Computed values

At the PBEsol+SOC level, Sc4RhPd3 (P4/mmm, #123) (remark: doubtful: it includes the strain energy of another functional's geometry) shows an energy of formation of -0.91 eV/atom.
According to PBEsol+D3(BJ), SrAl2Te4 (I422, #97) has an energy of formation of -0.79 eV/atom.
At the r²SCAN level, K2NaLiCu4Se4 (C2/m) shows a hole mass (harmonic mean over directions) of 0.216 m_e and a highest zone-centre vibration of the computed cell of 229.9 cm⁻¹.
At the r²SCAN level, Hf2ZrRh (P4/mmm) (+1.6% uniaxial strain along [110]) shows a lattice constant a of 3.294 Å, a lattice constant c of 7.319 Å, a density of 11.53 g/cm³, a mean distance to the nearest neighbour of 2.873 Å, a shortest distance from Zr to its first shell of neighbours of 3.095 Å and a longest distance from Zr to its first shell of neighbours of 3.659 Å.
At the r²SCAN level, Ta2CrMn2Co (C2/m, #12) shows an energy of formation of 0.01 eV/atom.
According to LDA, Pt2Ga2Al (P-3m1, #164) has a density of states within about 0.2 eV of the Fermi level of 0.202 states/eV per atom.
According to MACE-MPA-0 (machine-learned potential), Co2Al2GaSi (Imma, #74) has a volume of 13.9 Å³/atom.
At the HSE06 level, Pd2AuZn3 (P4/mmm) shows a computed band gap of 0.00 eV.
According to vdW-DF3-opt1, AuIrSe2 (R-3m, #166) (in the AuIrS2 lattice) has a computed smallest direct gap of 1.326 eV.
At the HSE06 level, Cu3AsTe2Se2 (C2) (+3% uniaxial strain along [001]) shows an energy relative to the unstrained cell of 3.004 meV/atom and a uniaxial stress, positive in tension of 1.342 GPa.
According to GAM, Au6BSn2 (Fm-3m) (on the lattice of Ni6BSn2) (remark: doubtful) has a density of states within about 0.2 eV of the Fermi level of 0.347 states/eV per atom.
According to MEAM (force field), MnFe3Co2Ni2 (C222) has a bulk modulus of 188 GPa.